Task: estimate the r²SCAN+rVV10 result for NiIrGa2 (211) [Fm-3m, No. 225] (without spin polarization).
Answer: workfunction 4.82 eV